With MACE-MPA-0 (machine-learned potential), we obtain for trigonal CHfInNb (No. 164) a lowest optical phonon frequency at Γ (imaginary shown as negative) of 55.14 cm^-1.
Calculations on tetragonal C4CoFeMn2 (No. 82) (-3.6% uniaxial strain along [001]) with DFT-HSE06 yield a computed band gap of 0.0 eV.